Computed values

AK13 run on B2 BaO finished: harmonic mean of the directional hole effective masses = 1.177 mₑ
PBEsol run on MgV₂S₄ [Pnnm] finished: harmonic mean of the directional hole effective masses = 0.969 mₑ
MVS run on AsN₉ [R3̄], using the SbN₉ cell parameters finished: harmonic mean of the directional hole effective masses = 2.419 mₑ
r²SCAN run on Au₃Sc₃S₃Te₂Se [Cm] finished: harmonic mean of the directional hole effective masses = 0.555 mₑ
PBEsol run on YScGaN₃ [Imm2], at 7.5 GPa finished: harmonic mean of the directional hole effective masses = 0.454 mₑ
r²SCAN run on NaScTe2 [P63/mmc] finished: harmonic mean of the directional hole effective masses = 0.308 mₑ
HSE06 run on wolframite-type GaTaO₄, (010) plane strained biaxially by -2% (remark: doubtful) finished: harmonic mean of the directional hole effective masses = 1.230 mₑ
PBEsol run on LaSn₂BiO₆ [R3̄], +1.5% strain along the [112̄0] axis, no transverse cell relaxation (remark: doubtful) finished: harmonic mean of the directional hole effective masses = 1.727 mₑ
r²SCAN run on BeAg₂TiTe₄ [Ama2] (remark: doubtful) finished: harmonic mean of the directional hole effective masses = 0.949 mₑ
PBEsol run on RbAlSe₂O₈ [P3̄m1], at 8 GPa (remark: doubtful) finished: harmonic mean of the directional hole effective masses = 2.566 mₑ
PBEsol run on ZnAg₂Mn₂O₆ [R3̄] finished: harmonic mean of the directional hole effective masses = 1.685 mₑ, largest atomic spin magnetic moment = 2.762 μB
PBEsol run on ScInGaAlS₆ [R3] (remark: doubtful) finished: harmonic mean of the directional hole effective masses = 0.451 mₑ
BLYP run on YHf2NbO8 [I-4m2] (remark: doubtful) finished: harmonic mean of the directional hole effective masses = 8.617 mₑ
r2SCAN+D4 run on kyanite (Al₂SiO₅) finished: harmonic mean of the directional hole effective masses = 2.407 mₑ
PBEsol+D3(BJ) run on chalcopyrite AgAlS₂, +4.5% [110]/[001] shear strain (remark: doubtful) finished: harmonic mean of the directional hole effective masses = 1.221 mₑ
r²SCAN run on WTeO₆ [P6/mmm] (remark: doubtful) finished: harmonic mean of the directional hole effective masses = 1.607 mₑ
PBEsol run on CdSr₂MnO₅ [Immm] (remark: not the ground state; doubtful: the gap is so narrow that the bands may be inverted) finished: harmonic mean of the directional hole effective masses = 2.398 mₑ
PBEsol run on Cd₅OTe₄ [I4̄m2], at 1 GPa finished: harmonic mean of the directional hole effective masses = 0.681 mₑ
r²SCAN run on KAlSe₂ [I4/mcm], (001) plane strained biaxially by +1.2% (remark: doubtful) finished: harmonic mean of the directional hole effective masses = 1.262 mₑ
r²SCAN run on RbBaCl₃ [R3̄] (remark: doubtful: two programs disagree under PBEsol) finished: harmonic mean of the directional hole effective masses = 2.680 mₑ
HSE06+D3 run on ordered GaTe₀.₅S₀.₅ [R3m], uniaxial strain ∥ [11̄00]: -2% (remark: doubtful) finished: harmonic mean of the directional hole effective masses = 0.263 mₑ
rSCAN run on Rb2SBr4 [I4/mmm] (remark: doubtful) finished: harmonic mean of the directional hole effective masses = 7.357 mₑ
TASK run on AgCuIn₂Te₄ [I4̄2m] finished: harmonic mean of the directional hole effective masses = 0.195 mₑ
HLE17 run on Ag₂HfSO₆ [Fm3̄m], at 7.5 GPa finished: harmonic mean of the directional hole effective masses = 2.256 mₑ